According to r2SCAN, N on Si's site near the interface of nitrided SiO2 on Si(001) (7.6 Å on the silicon side of interface no. 1) (remark: one site in one model; the same calculation in HSE06 missed its lab check) has an E(+1/0) − E_V, with E_V of Si of 0.09 eV and an E(0/-1) − E_V, with E_V of Si of 0.67 eV.
At the HSE06 level, an O vacancy near the interface of HfO2/SiO2 on Si(110) (0.3 Å into the amorphous SiO2 from interface 2, the first interface of SiO2 with HfO2, at a site bonded to 1 Hf + 1 Si) (remark: one site in one model; one charge is only metastable; includes a wider rearrangement of the stack; not converged with the cell's size; this method missed its lab check) shows an E(+2/0) − E_V, with E_V of Si of 1.24 eV, a (+2/0) charge transition level below the CBM of Si of -0.12 eV, a thermodynamic transition level ε(+2/0) relative to the valence band maximum of amorphous SiO2 of 4.95 eV, a depth of the (+2/0) defect level below the conduction band edge of amorphous SiO2 of 2.52 eV, a thermodynamic transition level ε(+2/0) relative to the valence band maximum of amorphous HfO2 of 4.10 eV and a depth of the (+2/0) defect level below the conduction band edge of amorphous HfO2 of 1.46 eV.
At the r2SCAN level, near-interface C interstitial in Si4O5N2/Si(001) (0.7 Å into the Si from interface 2, bonded to 1 H + 3 Si at charge +2, bonded to 3 Si at charge -2) (remark: one site in one model; one charge is only metastable; includes a wider rearrangement of the stack; its rebonding leaves an atom further out short of a bond; the same calculation in HSE06 missed its lab check) shows an E(0/-1) − E_V, with E_V of Si of 1.04 eV.
According to HISS, a Si vacancy defect near the (111) Si/Si3N4 interface (7.0 Å into the Si from interface 1, Si coordination 4) (remark: one site in one model; one charge is only metastable; a nearby site is lower; a lower state of another sort isn't counted; not converged with the cell's size; the same calculation in HSE06 missed its lab check) has an E(-1/-2) − E_V, with E_V of Si of 1.54 eV.